{"formula": "FeNiSnO4", "sg": "Imma", "case": "neutral Ni_Sn, 28-atom cell", "xc": "optPBE-vdW", "near-Fermi-level density of states (DOS, window half-width ≈ 0.4 eV) [states/eV per atom]": 0.377, "spin polarisation of the electronic states near the Fermi level [%]": -79.75, "maximum local spin moment [Bohr magnetons]": 3.653}
{"formula": "Fe5Ni7(100) surface", "sg": "C2/m", "case": "10.5 Å film", "xc": "DFT (r2SCAN)", "work function [eV]": 4.61}
{"formula": "tetragonal CaWO4(101) surface", "case": "4.7 Å film", "xc": "hybrid DFT (HSE06)", "calculated minimum direct energy gap [eV]": 6.607}
{"formula": "Zr2VSe6", "sg": "R-3", "xc": "DFT (PBEsol)", "remark": "doubtful: it includes the strain energy of another functional's geometry", "E_form [eV/atom]": -1.08}
{"formula": "Co2NiAl3", "sg": "P3m1", "case": "(11-20) surface, 4.0 Å film", "xc": "DFT (PBEsol)", "total magnetic moment per atom [Bohr magnetons per atom]": 0.51}
{"formula": "Ni(0001) surface", "sg": "R-3m", "case": "12.0 Å film", "xc": "hybrid DFT (HSE06)", "remark": "doubtful", "work function [eV]": 4.09, "expt.": "Ni (Fm-3m): work function = 5.04 eV"}
{"formula": "Cs2MoOCl5", "sg": "I4mm", "xc": "DFT (r2SCAN)", "lattice parameter along the a axis [Å]": 7.258, "cell parameter along the c axis [Å]": 10.35}
{"formula": "HfRu3C", "sg": "Pm-3m", "case": "neutral Hf_Ru, 40-atom cell, from the pure elements", "xc": "DFT (r2SCAN)", "E_form [eV]": 1.18}
{"formula": "NiO", "sg": "R-3m", "case": "Ge_O, 1 in 32", "xc": "DFT (r2SCAN)", "total magnetization of the cell [Bohr magnetons]": 0.000, "maximum local spin moment [Bohr magnetons]": 1.602}
{"formula": "CaOBr", "sg": "C2/m", "case": "free-standing 2D crystal, 2 layers", "xc": "MACE-MPA-0+D3(BJ) (machine-learned potential)", "cleaving energy [J/m2]": 0.17}
{"formula": "YAuSi", "sg": "P63mc", "xc": "DFT (PBEsol)", "near-Fermi-level density of states (DOS, window half-width ≈ 0.4 eV) [states/eV per atom]": 0.458}
{"formula": "Y2Fe3Al", "sg": "P63/mmc", "xc": "DFT (PBEsol)", "lattice parameter along the a axis [Å]": 5.148, "cell parameter along the c axis [Å]": 8.335}
{"formula": "VS2N3Br2", "sg": "P-1", "case": "neutral v_S (site 1 of 2), 32-atom cell, from the pure elements", "xc": "DFT (r2SCAN)", "remark": "doubtful: it includes the strain energy of another functional's geometry", "E_form [eV]": -0.48}
{"formula": "GdHg(110) surface", "sg": "Pm-3m", "case": "7.8 Å film", "xc": "CHGNet 0.3.0 (machine-learned potential)", "surface energy γ [J/m2]": 0.45}
{"formula": "TaNb14Sn", "sg": "P4/mmm", "case": "neutral Ta_Nb (site 2 of 5), 32-atom cell", "xc": "TM", "near-Fermi-level density of states (DOS, window half-width ≈ 0.4 eV) [states/eV per atom]": 1.162}
{"formula": "Pd5Se", "sg": "P-1", "xc": "DFT (r2SCAN)", "volume per atom [A^3/atom]": 15.4}